Calculated properties

A (011) slab of CdCuBS3 (Cc, monoclinic) was studied in r2SCAN+rVV10 (remark: perhaps lowered by a distortion), where its surface energy σ equals 0.61 J/m2.

The (101) surface of CaIrSi2P (I4mm) was studied in DFT-PBEsol, where its surface energy σ equals 1.31 J/m2.

A (230) slab of TaAg3S4 (Pmn2_1, orthorhombic) was studied in r2SCAN+rVV10 (remark: perhaps lowered by a distortion), where its surface energy σ equals 0.33 J/m2.

A (0001) slab of Zn17Y2 (R-3m, rhombohedral) was studied in DFT-r2SCAN, where its surface energy σ equals 1.17 J/m2.

Within DFT-r2SCAN, the (10-11) surface of Ca2MgSiF2 (P63/mmc) is found to have a surface energy σ of 0.74 J/m2.

A (103) slab of AcLaO2Te (I4mm, tetragonal) was studied in r2SCAN+rVV10, where its surface energy σ equals 0.82 J/m2.

A (101) slab of Sc2Mg2LiAsS4 (C2/m, monoclinic) was studied in r2SCAN+rVV10, where its surface energy σ equals 0.67 J/m2.

Within DFT-r2SCAN, a (100) slab of Ga3In3Tl2Te14 (I-4, tetragonal) is found to have a surface energy σ of 0.17 J/m2.

A (100) slab of Ti5O13S (P-1, triclinic) was studied in DFT-r2SCAN, where its surface energy σ equals 0.04 J/m2.

The (211) surface of Al7Sb9 (F-43m) was studied in r2SCAN+rVV10, where its surface energy σ equals 0.65 J/m2.

Within DFT-r2SCAN, the (21-30) surface of δ-AuSn (P63/mmc) is found to have a surface energy σ of 0.68 J/m2.

Within r2SCAN+rVV10, a (102) slab of SbTe5 (P2/m, monoclinic) is found to have a surface energy σ of 0.40 J/m2.